1. α-cristobalite SiO2(101) with 4.9 single silanols per nm², etch step (*O)SiF3 + H2O(g) + H2O(g) → *OH + H2O(g) + SiF3(OH)(g) (H2O breaking the last Si-O back bond, with a second H2O as the proton's relay; once the site has reacted with 2 HF), 1.63 nm² cell: HSE06-D3(BJ)//r2SCAN+rVV10 with a ωB97M-V cluster correction (remark: r2SCAN+rVV10 missed its lab check on barriers; a higher saddle may lie on the way; the saddle covers only a later part of the step; the saddle covers only part of the step) reverse barrier (from the adsorbed products) 0.73 eV
2. GaN(0001) with 75% of the surface Ga atoms terminated by NH2 and 25% by NH3, etch step *Ga + *NH2 + HCl(g) → *Ga-Cl + NH3(g) (HCl turning NH2 into NH3), periodic surface cell, 1.05 nm² in area: ωB97M-V//r2SCAN+rVV10 (remark: not checked against measurements; a higher saddle may lie on the way; the polar slab has an unscreened field; the saddle covers only a later part of the step; the saddle covers only part of the step; the saddle may be that of another motion) reverse barrier (from the adsorbed products) 1.19 eV
3. Si(100)-(2×1), with one NH2 and one H on each dimer, and every NH2 on the same side of the row, reaction N-H* + SiH2(NEt2)2 → N-SiH2(NEt2)* + HNEt2 (first ligand exchange), 1.18 nm² cell: rev-vdW-DF2//r2SCAN+rVV10 (remark: r2SCAN+rVV10 missed its lab check on barriers; a higher saddle may lie on the way; crowded by its periodic images; the by-product is still bonded) reverse barrier (from the adsorbed products) 0.40 eV
4. interfacial Si dangling bond (O₂Si back-bonds) at the Si(111)/SiO2 interface, 1.4 Å into the amorphous SiO2 from interface 1, total charge 0, reaction: Si-H + HF → Si-F + H2: r2SCAN+rVV10 (remark: one path at one site in one model; the products have a lower arrangement; not checked against measurements) reverse barrier 1.96 eV, reaction energy (final less initial state) -0.98 eV
5. clean 2×1 surface of pseudomorphic Si0.5Ge0.5(001) with the Si in-plane lattice parameter (in-plane strain −2.0%), reaction BH3(g) → BH2* + H* (dissociative adsorption; BH2 goes to the Ge atom and H to the Si atom) at the two atoms of one dimer (bare Si and bare Ge), slab model with a 2.36 nm² lateral cell: r2SCAN+rVV10 (remark: this method missed its lab check on barriers; one random arrangement of the alloy; other bonds change too) reverse barrier 0.19 eV
6. hydroxylated m-HfO2(-111) slab carrying 2.3 terminal OH and 2.3 bridging OH groups per square nanometre, reaction O-H* + O-SiH(NMe2)2* → (O)2SiH(NMe2)* + HNMe2 (later ligand exchange; following O-H* + SiH(NMe2)3 → O-SiH(NMe2)2* + HNMe2; the grafted Si is bonded to one O of the surface), simulation box cross-sectional area: 1.31 nm2: r2SCAN+rVV10 (remark: this method missed its lab check on barriers; a higher saddle may lie on the way; other bonds change too; the by-product is still bonded) reverse barrier (from the adsorbed products) 0.14 eV
7. silicon dangling bond with back bonds to two oxygen atoms and one silicon atom near the interface of SiO2 with Si0.75Ge0.25(110) strained to match the silicon lattice, 1.4 Å into the amorphous SiO2 from interface 1, total charge 0, reaction: Si• + H2S → Si-SH + H: LC-ωPBE (remark: one path at one site in one model; the bonds that change differ from those named; the released atom ends up bonded, not free; an end point may not be fully relaxed; more than one step, with one saddle converged; not checked against measurements) reverse barrier 1.73 eV
8. β-Si3N4(0001) surface terminated with 6.0 F and 6.0 NH per nm², etch step (*N)2(*NH)SiF + Cl(g) → (*N)2SiClF + *NH• (Cl• breaking the Si-N back bond (to *NH), from the Si side), periodic surface cell, 1.50 nm² in area: HSE06-D3(BJ)//r2SCAN+rVV10 with a CCSD(T) cluster correction (remark: this method missed its lab check on barriers; a higher saddle may lie on the way; a lower path may exist; any barrier to the etchant's arrival is left out; other bonds change too; semilocal DFT tends to lower or remove radicals' barriers; the saddle covers only a later part of the step; the saddle covers only part of the step; the saddle may be that of another motion) reverse barrier 0.41 eV